Computed values

Calculations on Ca₂Bi (I4/mmm) with r2SCAN yield a ρ of 4.84 g/cm³, a formation energy ΔE_cp relative to the most competing phases of -6 meV per atom and an E_coh of 3.08 eV per atom.

With HSE06, we obtain for Li₃Ni₄O₈ (C2/m) an E_g (HSE06) of 1.80 eV.

Calculations on Sc₄OsSnBi₂ (P4/mmm) with r2SCAN yield an E_f of -0.5 eV per atom.

With r²SCAN+U, we obtain for LiNiF₃ (R3c) a magnetization M of 0.0 Bohr magnetons per atom.

With r²SCAN+rVV10, we obtain for MnOF₂·2H₂O (C2/m) a largest site-resolved magnetic moment of 2.12 μ_B, a μ_0M of 0.00 T and a FM stabilisation energy against the most favourable competing order of -237 meV per magnetic atom.

With r²SCAN+rVV10, we obtain for TiNi₈Ga (P4/m) a V/N of 11 Å^3/atom.

Calculations on BaGa2Se4 (Cccm) with r²SCAN+rVV10 yield a V/N of 29 Å^3/atom.

With HSE06, we obtain for K₂CS₃ (C2/m) a calculated VBM–CBM gap of 2.4 eV.

With PBE, we obtain for Rh5Ga3 (Pbam) a ρ of 10.64 g/cm³, a formation energy ΔE_cp relative to the most competing phases of -8 meV per atom, an E_coh of 5.07 eV per atom and a N(E_F) of 0.68 per eV per atom.

With r2SCAN, we obtain for LuHg₂F₇ (Imm2) a magnetization M of 0.0 Bohr magnetons per atom.

With r²SCAN+rVV10, we obtain for NaNi₂AlO₆ (Cm) (spin-unpolarized) a B_0 of 95 GPa.

Calculations on NaAuS₂ (P4/mbm) with HSE06 yield a calculated VBM–CBM gap of 1.6 eV.

With PBE, we obtain for Ti₅SiSb₂ (I4/mcm) a ρ of 6.08 g/cm³, a formation energy ΔE_cp relative to the most competing phases of -52 meV per atom, an E_coh of 5.18 eV per atom and a N(E_F) of 0.90 per eV per atom.

Calculations on Fe2GeO5 (I41/amd) with r²SCAN+U yield a magnetization M of 0.0 Bohr magnetons per atom.

With HSE06, we obtain for beryllium fluoride (I4₁32) a calculated minimum direct energy gap of 9.94 eV.

Calculations on W5Os9Ga2B4 (Cmmm) with r2SCAN yield a B_0 of 339 GPa.

Calculations on Ag₂MnI₄ (I4̄2m) with r²SCAN+U+rVV10 yield an E_f of -0.5 eV per atom.

Calculations on lithium cobalt arsenate (P2₁/c) with HSE06 yield a largest site-resolved magnetic moment of 2.63 μ_B, a μ_0M of 0.00 T and a FM stabilisation energy against the most favourable competing order of -17 meV per magnetic atom.

With r2SCAN, we obtain for lithium metatitanate (C2/m) a ρ of 3.46 g/cm³, a formation energy ΔE_cp relative to the most competing phases of -56 meV per atom and an E_coh of 5.60 eV per atom. In experiments on Li2TiO3 (β, C2/c), the density is 3.411 g/cm³ (ceramic, biphasic sample, nominal 90 mol% Li2TiO3 in Li4SiO4, XRD Rietveld refinement).

With r2SCAN, we obtain for Fe2IrTcO8 (P2) an E_f of -1.4 eV per atom.

Calculations on CrMn₅AlGe (R3m) with r2SCAN yield a largest site-resolved magnetic moment of 3.73 μ_B, a μ_0M of 0.74 T and an absolute value of the spin polarization at E_F of 7 %.

With G0W0 with the Bethe-Salpeter equation (from r²SCAN), we obtain for monazite-type calcium sulfate (P2₁/c) a calculated optical gap E_opt from G_0W_0 plus the Bethe-Salpeter equation of 8.87 eV, a lowest zero-momentum exciton energy E_X (G0W0/BSE) of 8.87 eV and a calculated binding energy of the exciton associated with the optical gap of 0.89 eV.

With r2SCAN, we obtain for ferric sulfide (Cmc2₁) a V/N of 22 Å^3/atom.

Calculations on vacancy-ordered double perovskite potassium hexachloropalladate(IV) (Fm3̄m) with r²SCAN+rVV10 yield a ρ of 2.96 g/cm³, a formation energy ΔE_cp relative to the most competing phases of -117 meV per atom and an E_coh of 3.04 eV per atom.

With r²SCAN+U, we obtain for FeMoO₄(OH) (C2/c) an E_f of -1.7 eV per atom.

Calculations on ferric phosphate (C222₁) (start: r²SCAN) with spin-polarised G0W0@r²SCAN yield a lowest empty d level relative to the conduction band minimum (G0W0 on top of r²SCAN) of 0.00 eV.

Calculations on PdPt₃S₄ (Cmmm) with HSEsol yield a V/N of 18 Å^3/atom.

Calculations on Li₂NdSn (Fm3̄m) with r2SCAN (remark: 4f moments left out) yield a magnetization M of 0.0 Bohr magnetons per atom.

Calculations on Ti3Tc3Ge2Si (P-62m) with r2SCAN yield an E_f of -0.8 eV per atom.

Calculations on MoH2 (P63mc) with r2SCAN yield a magnetization M of 0.0 Bohr magnetons per atom.

With r2SCAN, we obtain for Be₂AlSbO₆ (C2) a magnetization M of 0.0 Bohr magnetons per atom.

Calculations on Rb₂KMnF₆ (I4/mmm) with r²SCAN+U yield a ρ of 3.61 g/cm³ and a formation energy ΔE_cp relative to the most competing phases of 9 meV per atom.